First-principles data

HISS run on m-hafnium(IV) oxide, N_{O}–N_{O} center, 3-fold Hf-coordinated O site (mean distance 2.08 Å) and 3-fold Hf-coordinated O site (mean distance 2.08 Å), total magnetic moment 1 μB for q = +1 and 0 μB for q = 0 (remark: it has rearranged away from the named sites; one charge is never the lowest (negative U); this method missed its lab check) finished: (+/0) defect level above the top of the valence band = 3.63 eV, (+/0) defect level below the bottom of the conduction band = 2.94 eV